| compound | symmetry | case | method | remark | result |
|---|---|---|---|---|---|
| ZrSi2 | Cmcm | free-standing 0.93 nm diameter [100] nanowire, 15 atoms per repeat, as Zr5Si10, 300 K, current along the wire | DFT (r2SCAN) | not checked against measurements; partly reconstructed from the ideal cut; magnetic here, unlike the bulk, perhaps spuriously; its moments gain little, and may vanish with more k-points | ballistic conductance 1.99 G₀; Sharvin conductance per unit cross section GSh/A 0.226 ×10¹⁵ S/m²; (G_bal/A)/(G_bal/A)_bulk 0.682; σ/σ_bulk (same constant τ) 0.432; relative contribution of the majority spin channel to the total ballistic conductance 73 % |
| CoCp(CO)2 adsorbed on α-cristobalite SiO2(101) with 4.9 Si-CH3 per nm² | - | coverage 0.61 per nm², intact | rev-vdW-DF2//r2SCAN+rVV10 | not checked against measurements | electronic adsorption energy ΔE_ads, exothermic negative -0.41 eV |